Compound & Space group & Case & Functional & Result & observed \\
\hline
rubidium chloride (RbCl) & R3m, rhombohedral & substitutional S on the Cl site (site 2 of 2), 1 in 14 & HSE06 & computed largest energy gap near the Fermi level 2.722 eV; computed energy separation between the highest filled and lowest empty states 2.018 eV; total magnetic moment per cell 1 μB & undoped RbCl (rock salt, Fm-3m): band gap 8.5 eV (mostly low-temperature values) \\
CuIn4AlSe8 & P-42m & - & PBEsol & computed largest energy gap near the Fermi level 0.293 eV; computed energy separation between the highest filled and lowest empty states 0.293 eV & - \\